Relaxed structures from a DFT study of an ordered alloy with Si on 1 of 32 Ge sites in Ge (Fd-3m); neutral Ge31Si cell of symmetry I-43m, in tension along [111]

They can include metastable forms, forms that only their symmetry keeps from distorting, and reference structures, such as a clean host or a free molecule. Many lattices were held, and may come from another functional.

The crystal with its guest (Ge31Si), relaxed in r2SCAN with the lattice free:
{"group": "I-43m", "cell": {"a": 11.343}, "sites": [["Ge", "6b", 0, 0, 0.5], ["Ge", "8c", 0.1229, 0.1229, 0.8771], ["Ge", "24g", 0, 0.2494, 0.2494], ["Ge", "24g", 0.125, 0.3747, 0.6253], ["Si", "2a", 0, 0, 0]]}

The crystal with its guest (Ge31Si), relaxed in r2SCAN with its tensile strain held at 1% and its other strains free:
{"group": "R3m", "cell": {"a": 16.02, "c": 9.919}, "sites": [["Ge", "3a", 0, 0, 0.2453], ["Ge", "9b", 0.0002, 0.5001, 0.2501], ["Ge", "9b", 0.0819, 0.1639, 0.9176], ["Ge", "9b", 0.0831, 0.1663, 0.6678], ["Ge", "9b", 0.1663, 0.0832, 0.3329], ["Ge", "9b", 0.1665, 0.0832, 0.5825], ["Ge", "9b", 0.1667, 0.3334, 0.3338], ["Ge", "18c", 0, 0.2494, 0.0005], ["Ge", "18c", 0.0833, 0.4164, 0.9162], ["Si", "3a", 0, 0, 0.0004]]}

The crystal with its guest (Ge31Si), relaxed in r2SCAN with its tensile strain held at 2.5% and its other strains free:
{"group": "R3m", "cell": {"a": 15.979, "c": 10.067}, "sites": [["Ge", "3a", 0, 0, 0.2445], ["Ge", "9b", 0.0002, 0.5001, 0.2489], ["Ge", "9b", 0.082, 0.164, 0.9172], ["Ge", "9b", 0.0832, 0.1664, 0.6685], ["Ge", "9b", 0.1661, 0.083, 0.3337], ["Ge", "9b", 0.1663, 0.0831, 0.5821], ["Ge", "9b", 0.1667, 0.3333, 0.3338], ["Ge", "18c", 0.0834, 0.4163, 0.9158], ["Ge", "18c", 0.084, 0.4172, 0.6679], ["Si", "3a", 0, 0, 0.0005]]}

The crystal with its guest (Ge31Si), relaxed in r2SCAN with its tensile strain held at 5% and its other strains free:
{"group": "R3m", "cell": {"a": 15.945, "c": 10.312}, "sites": [["Ge", "3a", 0, 0, 0.2438], ["Ge", "9b", 0.0002, 0.5001, 0.2486], ["Ge", "9b", 0.0819, 0.1639, 0.9163], ["Ge", "9b", 0.0832, 0.1663, 0.6692], ["Ge", "9b", 0.1663, 0.0831, 0.3342], ["Ge", "9b", 0.1664, 0.0832, 0.5811], ["Ge", "9b", 0.1667, 0.3334, 0.3351], ["Ge", "18c", 0.0833, 0.4164, 0.915], ["Ge", "18c", 0.0839, 0.4172, 0.6686], ["Si", "3a", 0, 0, 0.0014]]}

The crystal with its guest (Ge31Si), relaxed in r2SCAN with its tensile strain held at 7.5% and its other strains free:
{"group": "R3m", "cell": {"a": 15.914, "c": 10.558}, "sites": [["Ge", "3a", 0, 0, 0.2432], ["Ge", "9b", 0.0002, 0.5001, 0.2481], ["Ge", "9b", 0.0819, 0.1638, 0.9159], ["Ge", "9b", 0.0831, 0.1663, 0.6698], ["Ge", "9b", 0.1663, 0.0831, 0.3347], ["Ge", "9b", 0.1663, 0.0832, 0.5806], ["Ge", "9b", 0.1667, 0.3334, 0.3357], ["Ge", "18c", 0, 0.2495, 0.0025], ["Ge", "18c", 0.0833, 0.4164, 0.9143], ["Si", "3a", 0, 0, 0.0018]]}

The crystal with its guest (Ge31Si), relaxed in r2SCAN with its tensile strain held at 10% and its other strains free:
{"group": "R3m", "cell": {"a": 15.883, "c": 10.803}, "sites": [["Ge", "3a", 0, 0, 0.2427], ["Ge", "9b", 0, 0.5, 0.0025], ["Ge", "9b", 0.0003, 0.5001, 0.2478], ["Ge", "9b", 0.0819, 0.1638, 0.9157], ["Ge", "9b", 0.0831, 0.1662, 0.67], ["Ge", "9b", 0.1662, 0.0831, 0.335], ["Ge", "9b", 0.1664, 0.0832, 0.5804], ["Ge", "18c", 0.0834, 0.4163, 0.914], ["Ge", "18c", 0.0839, 0.4171, 0.6695], ["Si", "3a", 0, 0, 0.002]]}

The crystal with its guest (Ge31Si), relaxed in r2SCAN with its tensile strain held at 12.5% and its other strains free:
{"group": "R3m", "cell": {"a": 15.859, "c": 11.049}, "sites": [["Ge", "3a", 0, 0, 0.2425], ["Ge", "9b", 0, 0.5, 0.0024], ["Ge", "9b", 0.0003, 0.5001, 0.2479], ["Ge", "9b", 0.0819, 0.1639, 0.9159], ["Ge", "9b", 0.0831, 0.1663, 0.6699], ["Ge", "9b", 0.1661, 0.083, 0.3348], ["Ge", "9b", 0.1664, 0.0832, 0.5805], ["Ge", "18c", 0.0833, 0.4163, 0.914], ["Ge", "18c", 0.0838, 0.4171, 0.6695], ["Si", "3a", 0, 0, 0.0018]]}

The crystal with its guest (Ge31Si), relaxed in r2SCAN with its tensile strain held at 15% and its other strains free:
{"group": "R3m", "cell": {"a": 15.844, "c": 11.294}, "sites": [["Ge", "3a", 0, 0, 0.2422], ["Ge", "9b", 0.0003, 0.5001, 0.2483], ["Ge", "9b", 0.082, 0.1639, 0.9165], ["Ge", "9b", 0.0831, 0.1662, 0.6698], ["Ge", "9b", 0.166, 0.083, 0.334], ["Ge", "9b", 0.1663, 0.0831, 0.5805], ["Ge", "9b", 0.1667, 0.3335, 0.3355], ["Ge", "18c", 0.0832, 0.4163, 0.9143], ["Ge", "18c", 0.0838, 0.4171, 0.6695], ["Si", "3a", 0, 0, 0.0013]]}

The crystal with its guest (Ge31Si), relaxed in r2SCAN with its tensile strain held at 20% and its other strains free:
{"group": "R3m", "cell": {"a": 15.837, "c": 11.785}, "sites": [["Ge", "3a", 0, 0, 0.2434], ["Ge", "9b", 0.0004, 0.5002, 0.2499], ["Ge", "9b", 0.0819, 0.1637, 0.9188], ["Ge", "9b", 0.0831, 0.1661, 0.6683], ["Ge", "9b", 0.166, 0.083, 0.3319], ["Ge", "9b", 0.1663, 0.0831, 0.582], ["Ge", "9b", 0.1667, 0.3334, 0.3337], ["Ge", "18c", 0.083, 0.416, 0.9154], ["Ge", "18c", 0.0838, 0.4171, 0.6683], ["Si", "3a", 0, 0, 0.0009]]}

The crystal with its guest (Ge31Si), relaxed in r2SCAN with its tensile strain held at 17.5% and its other strains free:
{"group": "R3m", "cell": {"a": 15.831, "c": 11.54}, "sites": [["Ge", "3a", 0, 0, 0.2426], ["Ge", "9b", 0.0002, 0.5001, 0.249], ["Ge", "9b", 0.0819, 0.1638, 0.9176], ["Ge", "9b", 0.0831, 0.1662, 0.6689], ["Ge", "9b", 0.166, 0.083, 0.3332], ["Ge", "9b", 0.1663, 0.0831, 0.581], ["Ge", "9b", 0.1667, 0.3334, 0.3346], ["Ge", "18c", 0.0832, 0.4162, 0.9148], ["Ge", "18c", 0.0838, 0.417, 0.6691], ["Si", "3a", 0, 0, 0.0012]]}

The crystal with its guest (Ge31Si), relaxed in PBEsol with the lattice free:
{"group": "I-43m", "cell": {"a": 11.329}, "sites": [["Ge", "6b", 0, 0, 0.5], ["Ge", "8c", 0.1229, 0.1229, 0.8771], ["Ge", "24g", 0, 0.2494, 0.7506], ["Ge", "24g", 0.125, 0.3747, 0.6253], ["Si", "2a", 0, 0, 0]]}

The crystal with its guest (Ge31Si), relaxed in PBEsol with its tensile strain held at 1% and its other strains free:
{"group": "R3m", "cell": {"a": 16.006, "c": 9.909}, "sites": [["Ge", "3a", 0, 0, 0.2453], ["Ge", "9b", 0.0002, 0.5001, 0.2499], ["Ge", "9b", 0.0819, 0.1639, 0.9176], ["Ge", "9b", 0.0831, 0.1663, 0.6679], ["Ge", "9b", 0.1663, 0.0831, 0.333], ["Ge", "9b", 0.1664, 0.0832, 0.5824], ["Ge", "9b", 0.1667, 0.3333, 0.3338], ["Ge", "18c", 0.0833, 0.4163, 0.9162], ["Ge", "18c", 0.0839, 0.4172, 0.6672], ["Si", "3a", 0, 0, 0.0004]]}

The crystal with its guest (Ge31Si), relaxed in PBEsol with its tensile strain held at 2.5% and its other strains free:
{"group": "R3m", "cell": {"a": 15.969, "c": 10.057}, "sites": [["Ge", "3a", 0, 0, 0.2445], ["Ge", "9b", 0.0002, 0.5001, 0.2491], ["Ge", "9b", 0.082, 0.1639, 0.917], ["Ge", "9b", 0.0831, 0.1663, 0.6687], ["Ge", "9b", 0.1662, 0.0831, 0.3337], ["Ge", "9b", 0.1664, 0.0832, 0.5818], ["Ge", "9b", 0.1667, 0.3333, 0.3343], ["Ge", "18c", 0.0834, 0.4163, 0.9155], ["Ge", "18c", 0.0839, 0.4172, 0.6679], ["Si", "3a", 0, 0, 0.0009]]}

The crystal with its guest (Ge31Si), relaxed in PBEsol with its tensile strain held at 5% and its other strains free:
{"group": "R3m", "cell": {"a": 15.921, "c": 10.302}, "sites": [["Ge", "3a", 0, 0, 0.2437], ["Ge", "9b", 0.0003, 0.5001, 0.2487], ["Ge", "9b", 0.0819, 0.1637, 0.9159], ["Ge", "9b", 0.083, 0.1661, 0.6694], ["Ge", "9b", 0.1663, 0.0832, 0.3344], ["Ge", "9b", 0.1665, 0.0833, 0.5807], ["Ge", "9b", 0.1667, 0.3334, 0.3357], ["Ge", "18c", 0.0001, 0.2495, 0.0021], ["Ge", "18c", 0.0833, 0.4164, 0.9145], ["Si", "3a", 0, 0, 0.002]]}

The crystal with its guest (Ge31Si), relaxed in PBEsol with its tensile strain held at 7.5% and its other strains free:
{"group": "R3m", "cell": {"a": 15.876, "c": 10.547}, "sites": [["Ge", "3a", 0, 0, 0.2424], ["Ge", "9b", 0.0002, 0.5001, 0.2477], ["Ge", "9b", 0.0819, 0.1639, 0.9155], ["Ge", "9b", 0.0831, 0.1662, 0.6702], ["Ge", "9b", 0.1661, 0.083, 0.3351], ["Ge", "9b", 0.1663, 0.0832, 0.5801], ["Ge", "9b", 0.1667, 0.3334, 0.336], ["Ge", "18c", 0.0833, 0.4163, 0.9139], ["Ge", "18c", 0.0839, 0.4172, 0.6697], ["Si", "3a", 0, 0, 0.0021]]}

The crystal with its guest (Ge31Si), relaxed in PBEsol with its tensile strain held at 10% and its other strains free:
{"group": "R3m", "cell": {"a": 15.833, "c": 10.792}, "sites": [["Ge", "3a", 0, 0, 0.2418], ["Ge", "9b", 0.0002, 0.5001, 0.2473], ["Ge", "9b", 0.0819, 0.1639, 0.9152], ["Ge", "9b", 0.0831, 0.1663, 0.6706], ["Ge", "9b", 0.166, 0.083, 0.3354], ["Ge", "9b", 0.1663, 0.0831, 0.5797], ["Ge", "9b", 0.1667, 0.3334, 0.3363], ["Ge", "18c", 0.0833, 0.4163, 0.9136], ["Ge", "18c", 0.0839, 0.4172, 0.6702], ["Si", "3a", 0, 0, 0.0024]]}

The crystal with its guest (Ge31Si), relaxed in PBEsol with its tensile strain held at 12.5% and its other strains free:
{"group": "R3m", "cell": {"a": 15.834, "c": 11.038}, "sites": [["Ge", "3a", 0, 0, 0.2415], ["Ge", "9b", 0.0002, 0.5001, 0.2473], ["Ge", "9b", 0.0819, 0.1639, 0.9153], ["Ge", "9b", 0.0831, 0.1662, 0.6706], ["Ge", "9b", 0.166, 0.083, 0.3352], ["Ge", "9b", 0.1663, 0.0831, 0.5797], ["Ge", "9b", 0.1667, 0.3335, 0.3363], ["Ge", "18c", 0.0833, 0.4163, 0.9135], ["Ge", "18c", 0.0838, 0.4172, 0.6703], ["Si", "3a", 0, 0, 0.0024]]}

The crystal with its guest (Ge31Si), relaxed in PBEsol with its tensile strain held at 15% and its other strains free:
{"group": "R3m", "cell": {"a": 15.783, "c": 11.283}, "sites": [["Ge", "3a", 0, 0, 0.2412], ["Ge", "9b", 0.0002, 0.5001, 0.247], ["Ge", "9b", 0.0819, 0.1638, 0.9154], ["Ge", "9b", 0.0832, 0.1663, 0.6708], ["Ge", "9b", 0.1659, 0.0829, 0.3353], ["Ge", "9b", 0.1662, 0.0831, 0.5796], ["Ge", "9b", 0.1667, 0.3335, 0.3363], ["Ge", "18c", 0, 0.2495, 0.0039], ["Ge", "18c", 0.0833, 0.4163, 0.9133], ["Si", "3a", 0, 0, 0.0026]]}

The crystal with its guest (Ge31Si), relaxed in PBEsol with its tensile strain held at 20% and its other strains free:
{"group": "R3m", "cell": {"a": 15.697, "c": 11.774}, "sites": [["Ge", "3a", 0, 0, 0.2406], ["Ge", "9b", 0.0004, 0.5002, 0.2479], ["Ge", "9b", 0.0819, 0.1637, 0.9169], ["Ge", "9b", 0.0831, 0.1661, 0.6703], ["Ge", "9b", 0.1657, 0.0829, 0.3341], ["Ge", "9b", 0.1661, 0.0831, 0.5801], ["Ge", "9b", 0.1667, 0.3334, 0.3354], ["Ge", "18c", 0.0832, 0.4162, 0.9136], ["Ge", "18c", 0.0837, 0.417, 0.6702], ["Si", "3a", 0, 0, 0.0022]]}

The crystal with its guest (Ge31Si), relaxed in PBEsol with its tensile strain held at 22.5% and its other strains free:
{"group": "R3m", "cell": {"a": 15.651, "c": 12.019}, "sites": [["Ge", "3a", 0, 0, 0.2403], ["Ge", "9b", 0.0006, 0.5003, 0.2489], ["Ge", "9b", 0.0818, 0.1637, 0.9186], ["Ge", "9b", 0.083, 0.166, 0.67], ["Ge", "9b", 0.1656, 0.0828, 0.3325], ["Ge", "9b", 0.166, 0.083, 0.5801], ["Ge", "9b", 0.1667, 0.3335, 0.3347], ["Ge", "18c", 0.083, 0.416, 0.9137], ["Ge", "18c", 0.0836, 0.4168, 0.67], ["Si", "3a", 0, 0, 0.003]]}

The crystal with its guest (Ge31Si), relaxed in PBEsol with its tensile strain held at 25% and its other strains free:
{"group": "R3m", "cell": {"a": 15.751, "c": 12.264}, "sites": [["Ge", "3a", 0, 0, 0.2366], ["Ge", "9b", 0.0003, 0.5002, 0.2563], ["Ge", "9b", 0.0816, 0.1632, 0.9307], ["Ge", "9b", 0.0828, 0.1655, 0.6643], ["Ge", "9b", 0.1654, 0.0827, 0.322], ["Ge", "9b", 0.1657, 0.0829, 0.583], ["Ge", "9b", 0.1668, 0.3337, 0.3264], ["Ge", "18c", 0.0823, 0.4151, 0.9151], ["Ge", "18c", 0.0829, 0.4161, 0.6691], ["Si", "3a", 0, 0, 0.0095]]}

The crystal with its guest (Ge31Si), relaxed in PBEsol with its tensile strain held at 17.5% and its other strains free:
{"group": "R3m", "cell": {"a": 15.737, "c": 11.528}, "sites": [["Ge", "3a", 0, 0, 0.2407], ["Ge", "9b", 0.0005, 0.5002, 0.2477], ["Ge", "9b", 0.0819, 0.1638, 0.9161], ["Ge", "9b", 0.0831, 0.1661, 0.6709], ["Ge", "9b", 0.1658, 0.0829, 0.3344], ["Ge", "9b", 0.1662, 0.0831, 0.5801], ["Ge", "9b", 0.1667, 0.3334, 0.336], ["Ge", "18c", 0.0832, 0.4162, 0.9134], ["Ge", "18c", 0.0838, 0.417, 0.6702], ["Si", "3a", 0, 0, 0.0021]]}

The crystal with its guest (Ge31Si), relaxed in RPBE with the lattice free:
{"group": "I-43m", "cell": {"a": 11.607}, "sites": [["Ge", "6b", 0, 0, 0.5], ["Ge", "8c", 0.1225, 0.1225, 0.1225], ["Ge", "24g", 0.0001, 0.2493, 0.7507], ["Ge", "24g", 0.125, 0.3746, 0.3746], ["Si", "2a", 0, 0, 0]]}

The crystal with its guest (Ge31Si), relaxed in RPBE with its tensile strain held at 1% and its other strains free:
{"group": "R3m", "cell": {"a": 16.395, "c": 10.153}, "sites": [["Ge", "3a", 0, 0, 0.2444], ["Ge", "9b", 0.0003, 0.5001, 0.2501], ["Ge", "9b", 0.0817, 0.1634, 0.9179], ["Ge", "9b", 0.0831, 0.1661, 0.668], ["Ge", "9b", 0.1662, 0.0831, 0.3327], ["Ge", "9b", 0.1664, 0.0832, 0.5824], ["Ge", "9b", 0.1667, 0.3333, 0.3338], ["Ge", "18c", 0.0833, 0.4163, 0.9162], ["Ge", "18c", 0.0841, 0.4173, 0.6672], ["Si", "3a", 0, 0, 0.0003]]}

The crystal with its guest (Ge31Si), relaxed in RPBE with its tensile strain held at 2.5% and its other strains free:
{"group": "R3m", "cell": {"a": 16.361, "c": 10.303}, "sites": [["Ge", "3a", 0, 0, 0.2437], ["Ge", "9b", 0.0003, 0.5001, 0.2495], ["Ge", "9b", 0.0817, 0.1634, 0.9174], ["Ge", "9b", 0.0831, 0.1661, 0.6686], ["Ge", "9b", 0.1662, 0.0831, 0.3333], ["Ge", "9b", 0.1663, 0.0832, 0.5818], ["Ge", "9b", 0.1667, 0.3333, 0.3343], ["Ge", "18c", 0.0834, 0.4163, 0.9156], ["Ge", "18c", 0.0841, 0.4173, 0.6678], ["Si", "3a", 0, 0, 0.0008]]}

The crystal with its guest (Ge31Si), relaxed in RPBE with its tensile strain held at 5% and its other strains free:
{"group": "R3m", "cell": {"a": 16.334, "c": 10.555}, "sites": [["Ge", "3a", 0, 0, 0.2427], ["Ge", "9b", 0.0003, 0.5002, 0.2487], ["Ge", "9b", 0.0817, 0.1634, 0.9167], ["Ge", "9b", 0.083, 0.1661, 0.6694], ["Ge", "9b", 0.1661, 0.083, 0.3339], ["Ge", "9b", 0.1663, 0.0832, 0.581], ["Ge", "9b", 0.1667, 0.3334, 0.335], ["Ge", "18c", 0.0833, 0.4163, 0.9149], ["Ge", "18c", 0.084, 0.4173, 0.6687], ["Si", "3a", 0, 0, 0.0013]]}

The crystal with its guest (Ge31Si), relaxed in RPBE with its tensile strain held at 7.5% and its other strains free:
{"group": "R3m", "cell": {"a": 16.301, "c": 10.806}, "sites": [["Ge", "3a", 0, 0, 0.2419], ["Ge", "9b", 0.0003, 0.5002, 0.2482], ["Ge", "9b", 0.0817, 0.1634, 0.9164], ["Ge", "9b", 0.083, 0.1661, 0.6699], ["Ge", "9b", 0.166, 0.083, 0.3344], ["Ge", "9b", 0.1663, 0.0831, 0.5805], ["Ge", "9b", 0.1667, 0.3334, 0.3355], ["Ge", "18c", 0.0834, 0.4163, 0.9143], ["Ge", "18c", 0.084, 0.4172, 0.6693], ["Si", "3a", 0, 0, 0.0017]]}

The crystal with its guest (Ge31Si), relaxed in RPBE with its tensile strain held at 10% and its other strains free:
{"group": "R3m", "cell": {"a": 16.28, "c": 11.057}, "sites": [["Ge", "3a", 0, 0, 0.2418], ["Ge", "9b", 0.0003, 0.5001, 0.248], ["Ge", "9b", 0.0816, 0.1633, 0.9163], ["Ge", "9b", 0.0831, 0.1661, 0.6702], ["Ge", "9b", 0.166, 0.083, 0.3346], ["Ge", "9b", 0.1662, 0.0831, 0.5803], ["Ge", "9b", 0.1667, 0.3334, 0.3357], ["Ge", "18c", 0.0834, 0.4162, 0.9139], ["Ge", "18c", 0.084, 0.4172, 0.6696], ["Si", "3a", 0, 0, 0.0022]]}

The crystal with its guest (Ge31Si), relaxed in RPBE with its tensile strain held at 12.5% and its other strains free:
{"group": "R3m", "cell": {"a": 16.262, "c": 11.308}, "sites": [["Ge", "3a", 0, 0, 0.2414], ["Ge", "9b", 0.0004, 0.5002, 0.2483], ["Ge", "9b", 0.0816, 0.1633, 0.9169], ["Ge", "9b", 0.083, 0.166, 0.6699], ["Ge", "9b", 0.1659, 0.083, 0.334], ["Ge", "9b", 0.1662, 0.0831, 0.5804], ["Ge", "9b", 0.1667, 0.3334, 0.3354], ["Ge", "18c", 0.0833, 0.4162, 0.9142], ["Ge", "18c", 0.084, 0.4172, 0.6695], ["Si", "3a", 0, 0, 0.0017]]}

The crystal with its guest (Ge31Si), relaxed in RPBE with its tensile strain held at 15% and its other strains free:
{"group": "R3m", "cell": {"a": 16.248, "c": 11.56}, "sites": [["Ge", "3a", 0, 0, 0.2411], ["Ge", "9b", 0.0004, 0.5002, 0.2486], ["Ge", "9b", 0.0816, 0.1633, 0.9175], ["Ge", "9b", 0.083, 0.166, 0.6697], ["Ge", "9b", 0.1659, 0.0829, 0.3335], ["Ge", "9b", 0.1662, 0.0831, 0.5806], ["Ge", "9b", 0.1667, 0.3334, 0.3351], ["Ge", "18c", 0.0833, 0.4162, 0.9143], ["Ge", "18c", 0.0839, 0.4171, 0.6694], ["Si", "3a", 0, 0, 0.0015]]}

The crystal with its guest (Ge31Si), relaxed in RPBE with its tensile strain held at 20% and its other strains free:
{"group": "R3m", "cell": {"a": 16.201, "c": 12.062}, "sites": [["Ge", "3a", 0, 0, 0.2419], ["Ge", "9b", 0.0005, 0.5002, 0.2514], ["Ge", "9b", 0.0815, 0.1631, 0.9218], ["Ge", "9b", 0.083, 0.166, 0.6671], ["Ge", "9b", 0.1657, 0.0829, 0.3299], ["Ge", "9b", 0.1661, 0.083, 0.5826], ["Ge", "9b", 0.1667, 0.3335, 0.3318], ["Ge", "18c", 0.0831, 0.4159, 0.9161], ["Ge", "18c", 0.0838, 0.4169, 0.6677], ["Si", "3a", 0, 0, 0.0014]]}

The crystal with its guest (Ge31Si), relaxed in RPBE with its tensile strain held at 18.75% and its other strains free:
{"group": "R3m", "cell": {"a": 16.208, "c": 11.937}, "sites": [["Ge", "3a", 0, 0, 0.2416], ["Ge", "9b", 0.0005, 0.5002, 0.2501], ["Ge", "9b", 0.0816, 0.1631, 0.9199], ["Ge", "9b", 0.083, 0.166, 0.6684], ["Ge", "9b", 0.1657, 0.0829, 0.3316], ["Ge", "9b", 0.1661, 0.083, 0.5817], ["Ge", "9b", 0.1667, 0.3334, 0.3333], ["Ge", "18c", 0.0832, 0.416, 0.9152], ["Ge", "18c", 0.0839, 0.417, 0.6685], ["Si", "3a", 0, 0, 0.0011]]}

The crystal with its guest (Ge31Si), relaxed in RPBE with its tensile strain held at 17.5% and its other strains free:
{"group": "R3m", "cell": {"a": 16.217, "c": 11.811}, "sites": [["Ge", "3a", 0, 0, 0.2413], ["Ge", "9b", 0.0005, 0.5002, 0.2495], ["Ge", "9b", 0.0816, 0.1632, 0.9191], ["Ge", "9b", 0.083, 0.166, 0.6689], ["Ge", "9b", 0.1658, 0.0829, 0.3322], ["Ge", "9b", 0.1661, 0.0831, 0.5812], ["Ge", "9b", 0.1667, 0.3334, 0.334], ["Ge", "18c", 0.0832, 0.4161, 0.9148], ["Ge", "18c", 0.0839, 0.417, 0.6689], ["Si", "3a", 0, 0, 0.0017]]}
